{"compound": "V11Ga", "space_group": "Immm", "method": "r2SCAN", "bare plasma frequency ω_pl [eV]": 2.94, "Fermi velocity v_F (rms) [×10⁵ m/s]": 1.97, "ρ_0λ product [×10⁻¹⁶ Ω m²]": 12.3, "lowest Drude plasma frequency [eV]": 2.30, "highest plasma frequency ω_p in any direction [eV]": 3.85, "ρλ product along the best axis [×10⁻¹⁶ Ω m²]": 7.80}
{"compound": "CuPt6CaB2", "space_group": "P6/mmm", "method": "r2SCAN", "bare plasma frequency ω_pl [eV]": 5.87, "Fermi velocity v_F (rms) [×10⁵ m/s]": 8.13, "ρ_0λ product [×10⁻¹⁶ Ω m²]": 12.1, "lowest Drude plasma frequency [eV]": 4.94, "highest plasma frequency ω_p in any direction [eV]": 7.38, "ρλ product along the best axis [×10⁻¹⁶ Ω m²]": 8.33}
{"compound": "Al3Ga4Ag", "space_group": "C2/m", "method": "r2SCAN", "bare plasma frequency ω_pl [eV]": 9.04, "Fermi velocity v_F (rms) [×10⁵ m/s]": 12.8, "ρ_0λ product [×10⁻¹⁶ Ω m²]": 8.08, "lowest Drude plasma frequency [eV]": 8.30, "highest plasma frequency ω_p in any direction [eV]": 9.69, "ρλ product along the best axis [×10⁻¹⁶ Ω m²]": 7.06}
{"compound": "Nb5Ru6Au", "space_group": "Immm", "method": "r2SCAN", "bare plasma frequency ω_pl [eV]": 2.61, "Fermi velocity v_F (rms) [×10⁵ m/s]": 2.16, "ρ_0λ product [×10⁻¹⁶ Ω m²]": 18.0, "lowest Drude plasma frequency [eV]": 2.37, "highest plasma frequency ω_p in any direction [eV]": 2.79, "ρλ product along the best axis [×10⁻¹⁶ Ω m²]": 16.1}
{"compound": "ZnNiNb2", "space_group": "P4/mmm", "method": "r2SCAN", "bare plasma frequency ω_pl [eV]": 5.85, "Fermi velocity v_F (rms) [×10⁵ m/s]": 4.70, "ρ_0λ product [×10⁻¹⁶ Ω m²]": 7.45, "lowest Drude plasma frequency [eV]": 4.33, "highest plasma frequency ω_p in any direction [eV]": 6.47, "ρλ product along the best axis [×10⁻¹⁶ Ω m²]": 5.87}
{"compound": "NiIrSn2", "space_group": "Pnnm", "method": "r2SCAN", "bare plasma frequency ω_pl [eV]": 5.40, "Fermi velocity v_F (rms) [×10⁵ m/s]": 6.97, "ρ_0λ product [×10⁻¹⁶ Ω m²]": 12.3, "lowest Drude plasma frequency [eV]": 4.10, "highest plasma frequency ω_p in any direction [eV]": 6.01, "ρλ product along the best axis [×10⁻¹⁶ Ω m²]": 10.2}
{"compound": "Al3CrHf2", "space_group": "R-3m", "method": "r2SCAN", "bare plasma frequency ω_pl [eV]": 2.28, "Fermi velocity v_F (rms) [×10⁵ m/s]": 2.39, "ρ_0λ product [×10⁻¹⁶ Ω m²]": 24.2, "lowest Drude plasma frequency [eV]": 2.10, "highest plasma frequency ω_p in any direction [eV]": 2.62, "ρλ product along the best axis [×10⁻¹⁶ Ω m²]": 19.8}
{"compound": "Ni2Zr3Si4", "space_group": "C2/m", "method": "r2SCAN", "bare plasma frequency ω_pl [eV]": 2.59, "Fermi velocity v_F (rms) [×10⁵ m/s]": 3.30, "ρ_0λ product [×10⁻¹⁶ Ω m²]": 26.1, "lowest Drude plasma frequency [eV]": 2.35, "highest plasma frequency ω_p in any direction [eV]": 2.98, "ρλ product along the best axis [×10⁻¹⁶ Ω m²]": 20.4}